Simulation summary

When RbAuBr₄ [P2₁/c] is calculated with r²SCAN and r²SCAN+rVV10, the high-frequency dielectric constant is 4.25, the ionic dielectric constant is 2.18, the n is 2.06, the optical anisotropy Δn is 0.218, the normal-incidence reflectance below the band gap is 0.120 and the electronic dipole polarizability is 24.3 Å³ per formula unit. Measurements on RbAuBr4 (phase not stated) find a refractive index of 1.968 (at 589 nm, least principal value).
When SiO₂ [C222₁] is calculated with DFT-HSE06, the high-frequency dielectric constant is 2.12, the n is 1.46, the optical anisotropy Δn is 0.002, the normal-incidence reflectance below the band gap is 0.035 and the electronic dipole polarizability is 2.90 Å³ per formula unit. Measurements on SiO2 (C2221) find a size of the birefringence of 0.003 (α-tridymite, at 589 nm). Measurements on SiO2 (amorphous) find an electronic permittivity of 2.25. Measurements on SiO2 (amorphous, fused quartz) find a refractive index of 1.47 (approximate).
When RbSr(CO₃)F [P-6m2] is calculated with DFT-r2SCAN, the high-frequency dielectric constant is 2.31, the ionic dielectric constant is 4.58, the n is 1.52, the optical anisotropy Δn is 0.104, the normal-incidence reflectance below the band gap is 0.043 and the electronic dipole polarizability is 8.44 Å³ per formula unit.
We ran DFT-r2SCAN on La(SeO₄)F [C2/m] and found that its high-frequency dielectric constant is 2.76, its ionic dielectric constant is 5.22, its n is 1.66, its optical anisotropy Δn is 0.042, its normal-incidence reflectance below the band gap is 0.062 and its electronic dipole polarizability is 10.5 Å³ per formula unit.
We ran DFT-HSE06 on CaGeVO₅ [C2/c] and found that its high-frequency dielectric constant is 4.32, its n is 2.08, its optical anisotropy Δn is 0.306, its normal-incidence reflectance below the band gap is 0.123 and its electronic dipole polarizability is 11.9 Å³ per formula unit.
When Sr₂NbO₃N [Cmcm] is calculated with DFT-r2SCAN (remark: has imaginary modes), the high-frequency dielectric constant is 5.73, the n is 2.39, the optical anisotropy Δn is 0.644, the normal-incidence reflectance below the band gap is 0.169, the electronic dipole polarizability is 15.1 Å³ per formula unit and the ωLO,max is 990 cm-1.
We ran DFT-r2SCAN on Cu2InBS4 [I-4] and found that its high-frequency dielectric constant is 7.72, its ionic dielectric constant is 2.55, its n is 2.78, its optical anisotropy Δn is 0.020, its normal-incidence reflectance below the band gap is 0.222 and its electronic dipole polarizability is 23.1 Å³ per formula unit.
When NbVO4 [Cmm2] is calculated with r²SCAN+U and HSE06, the high-frequency dielectric constant is 5.55, the ionic dielectric constant is 31.6, the n is 2.36, the optical anisotropy Δn is 0.373, the normal-incidence reflectance below the band gap is 0.163 and the electronic dipole polarizability is 9.62 Å³ per formula unit.